{"formula": "BaRuAsO₆", "sg": "P312", "xc": "BLYP", "remark": "not the ground state", "calculated band gap [eV]": 0.00}